When Sr4AlNbO8 (P21/c, monoclinic) is calculated with r2SCAN, the average net Bader charge per Sr atom is 1.61 e, the average net Bader charge per Al atom is 2.54 e, the average net Bader charge per Nb atom is 2.81 e and the average net Bader charge per O atom is -1.47 e.
When Rb3Cu2PdCl9 (P-3m1) is calculated with r2SCAN, the V/N is 23.3 Å^3/atom.
We ran r2SCAN on BaNi9P5 (P63/mmc, hexagonal) and found that its optical dielectric constant (real part, 633 nm) is 1.4 and its imaginary part of the dielectric function at 633 nm is 20.
We ran r2SCAN+rVV10 shifted to the HSE06 gap on KGdZnS3 (Cmcm) and found that its static refractive index n(0) is 2.20, its electronic dielectric constant is 4.84, its optical constant n at 589 nm is 2.30, its long-wavelength birefringence is 0.113, its birefringence (λ = 589 nm) is 0.136 and its constringence is 17.
We ran r2SCAN on CaFeNiGe2 (I-4m2, tetragonal) and found that its average Bader volume of Ca is 13.3 Å3, its average Bader volume of Fe is 13.9 Å3, its average Bader volume of Ni is 15.0 Å3 and its average Bader volume of Ge is 21.0 Å3.
We ran r2SCAN+rVV10 on C15H10BrFO3S (P-1, triclinic) and found that its principal component of the electric field gradient at the sulfur site is 1.40 ×10²¹ V/m², its quadrupole asymmetry parameter for sulfur is 0.40, its S quadrupolar coupling constant C_Q (absolute value) is 2.35 MHz, its max. NQR freq. (S) is 1.21 MHz, its principal component of the electric field gradient at the bromine site is 74.5 ×10²¹ V/m² and its quadrupole asymmetry parameter for bromine is 0.08.
When Sr4SbAs (P4/mmm, tetragonal) is calculated with r2SCAN+rVV10, the optical dielectric constant (real part, 633 nm) is 4.8 and the imaginary part of the dielectric function at 633 nm is 3.0.
When RbBi(SCN)4 (P21212, orthorhombic) is calculated with r2SCAN, the electron DOS mass m_de is 3.1 mₑ, the effective density of states at the conduction band edge at 300 K is 1.4e+20 per cm³, the CB1–CB2 separation is 0.00 eV, the hole mass is 4.6 mₑ, the density of states effective mass of holes is 9.3 mₑ and the N_V (300 K) is 7.1e+20 per cm³.
We ran r2SCAN+U on Fe2Cr3O12 (P-1, triclinic) and found that its V/N is 13.7 Å^3/atom.
When Sc2ZrSb3 (I4/mmm, tetragonal) is calculated with r2SCAN+rVV10, the spectral reflectance R(λ) at 450 nm is 45 %, the spectral reflectance R(λ) at 550 nm is 44 %, the spectral reflectance R(λ) at 633 nm is 42 % and the spectral reflectance R(λ) at 650 nm is 42 %.
When Fe4ZnN (C2/c) is calculated with r2SCAN, the V/N is 11.2 Å^3/atom.
We ran r2SCAN on SrPd9Pt3 (C2/m, monoclinic) and found that its bandgap calculated with spin–orbit coupling (SOC) is 0.00 eV.